{"formula": "Be2Si2C3", "sg": "P42/nmc", "xc": "r²SCAN", "mean atomic volume [Å³/atom]": 8.8}